We ran DFT-r2SCAN on phosphorus substituting for aluminum at the coincidence interface of NiAl(110) with N-terminated wurtzite-type AlN(000-1) (substituting for Al 2.8 Å from the interface plane, one solute atom per 0.93 nm², matched at 8:11 surface cells, rotated by 12.4°, AlN strained by 3.7% and -2.7%) (remark: not checked against measurements; an idealized interface, with no sites tried inside the AlN) and found that its energy change on moving the solute from a substitutional site in bulk NiAl to the segregation site is -0.77 eV.
When Ti-for-Ni substitution at the Σ5 (210)[001] symmetric tilt grain boundary in NiAl of CsCl type (substituting on the most open Ni site, one solute atom per 0.73 nm²) is calculated with DFT-r2SCAN (remark: not checked against measurements), the energy change on moving the solute from a substitutional site in bulk NiAl to the segregation site is -0.37 eV.